GaN, N vacancy next to Sn replacing Ga, charge +1, spin 1/2, about C1 symmetry, nucleus: Ga with 4 N at 1.93 to 1.95 Å, 6.51 Å from the atom with the most spin; r2SCAN on HSE06 geometries (remark: the isotropic part lacks core polarization; in a test radical the isotropic part was over 25% off the all-electron value); isotropic ⁶⁹Ga hyperfine coupling a 56.1 MHz; axial ⁶⁹Ga hyperfine coupling b (A∥ = a + 2b) 2.38 MHz
beta-Ga2O3 (space group No. 12), Li interstitial defect next to C replacing O, charge 0, spin 1/2, on the O site with 4 Ga at a mean 2.01 Å, about C1 symmetry, nucleus: Ga with 3 O at 1.82 to 1.94 Å, 1 C at 1.92 Å and 1 Li at 2.33 Å, 1.92 Å from the atom with the most spin; hybrid DFT (HSE06) (remark: this charge is never the stable one; the isotropic part lacks core polarization); isotropic ⁶⁹Ga hyperfine coupling a -140 MHz; axial ⁶⁹Ga hyperfine coupling b (A∥ = a + 2b) 4.20 MHz
GaAs, N replacing As next to a Ga-on-As antisite, charge 0, spin 1, about Cs symmetry, nucleus: Ga with 4 Ga at 2.44 to 2.59 Å, part of the defect and with the most spin; DD-PBE0 on HSE06 geometries (remark: the ground state is unsure; the isotropic part lacks core polarization); isotropic ⁶⁹Ga hyperfine coupling a -59.6 MHz; axial ⁶⁹Ga hyperfine coupling b (A∥ = a + 2b) -37.4 MHz